First-principles data

HSE06 ΔSCF on r2SCAN geometries run on GaP, Cd–H defect pair (Cd_Ga–H_i), charge 0, atom: P with 3 Ga at 2.33 to 2.34 Å and 1 Cd at 2.44 Å, 2.4 Å from the defect (remark: such values missed their lab check, which had only other elements; one k-point can split like atoms by about 0.3 eV) finished: core-level P 2p binding-energy shift (relative to the perfect crystal) = -0.32 eV
r2SCAN ΔSCF run on InP, N–vacancy defect pair (N_P–V_P), charge +1, atom: P with 4 In at 2.54 to 2.60 Å, 4.1 Å from the defect (remark: such values missed their lab check, which had only other elements; one k-point can split like atoms by about 0.3 eV) finished: core-level P 2p binding-energy shift (relative to the perfect crystal) = 0.40 eV, initial-state part of the P 2p shift (relative to the perfect crystal) = 0.45 eV, final-state (screening) part of the P 2p shift (relative to the perfect crystal) = -0.05 eV
HSE06 ΔSCF on r2SCAN geometries run on sinoite (Si2N2O), P–P defect pair (P_Si–P_Si), charge 0, atom: P with 3 N at 1.53 to 1.68 Å and 1 O at 1.58 Å, part of the defect (remark: such values missed their lab check, which had only other elements) finished: core-level P 2p binding-energy shift (relative to P on Si's site at charge +1) = -1.85 eV
PBEsol ΔSCF on r2SCAN geometries run on 4H-SiC in P63mc, Cl on C's site next to P on C's site, 4H polytype, charge 0, on the C site with 4 Si at 1.88 to 1.90 Å and the C site with 4 Si at 1.89 Å, atom: P with 4 Si at 2.10 to 2.15 Å, part of the defect (remark: such values missed their lab check, which had only other elements) finished: core-level P 2p binding-energy shift (relative to P on Si's site at charge +1) = -3.31 eV